Computed values

[HISS] a Ge dangling bond (backed by two Si and one Ge) near the interface of SiO2 on relaxed Si0.75Ge0.25(001), 1.4 Å into the Si0.75Ge0.25 from interface 1, total charge 0, reaction: Ge• + H2O → Ge-OH + H (remark: one path at one site in one model; the bonds that change differ from those named; the released atom ends up bonded, not free; more than one step, with one saddle converged; not checked against measurements): energy barrier from the initial state to the transition state = 1.97 eV
[HSE] regular Si-N bond in the near-interface region between nitrided SiO₂ and the polar faces of 4H-SiC, 1.6 Å into the amorphous SiO2 from interface 1, the Si face, (0001), of 4H-SiC against nitrided SiO2, total charge 0, reaction: Si-N + HF → Si-F + H-N (remark: one path at one site in one model; may include a change elsewhere in the stack; not checked against measurements): energy barrier from the initial state to the transition state = 1.27 eV, Ea,rev = 1.32 eV, reaction energy ΔEr (EFS − EIS) = -0.05 eV